{"compound": "hexagonal La₂O₃", "space_group": "#164", "system": "Ge-for-La substitution adjacent to an Al-for-La substitution, charge -3, at a 4-fold site of O, C1 symmetry", "method": "DFT-r2SCAN", "mean separation of the defect's aluminum atom from 4 neighbouring oxygen atoms [Å]": 1.787, "net spin magnetic moment [Bohr magnetons]": 0}